Simulation summary

sapphire (aluminium oxide), Zn_Al-H_i pair, net spin 0 μB at charge 0 and 1 μB at charge -1, in a metastable form at charge -1 by r2SCAN (remark: one charge is never the lowest (negative U); one vibration describes it poorly; from an extrapolated curve; such values missed their lab check) → Huang–Rhys factor in charge state -1, starting from the geometry of charge state 0 64
reaction Ti(CH3)2Cp2(g) + 12 H2(g) + 2 SiH4(g) → TiSi2(s) + 12 CH4(g) by r2SCAN+rVV10//rev-vdW-DF2 (remark: this method missed its lab check, putting depositions too far uphill) → E_elec(products) − E_elec(reactants) -14.77 eV, reaction free energy at 200 °C with each gas at 1 bar -11.18 eV, reaction free energy at 300 °C with each gas at 1 bar -10.90 eV, reaction free energy at 400 °C with each gas at 1 bar -10.58 eV